{"compound": "VCrRuSi", "space_group": "F-43m", "method": "r2SCAN+SOC", "spin magnetisation [T]": 0.23}
{"compound": "Ba2Be2O(BO3)2", "space_group": "P-6c2, hexagonal", "method": "r2SCAN meta-GGA", "volume [Å3/atom]": 12}